crystal; symmetry; theory; remark; enthalpy of formation [eV per atom]
WTiZrSnS8; P-1; N12; -; -0.81
Zn2Cd2SSe2Te; Amm2; WC; doubtful: it includes the strain energy of another functional's geometry; -0.54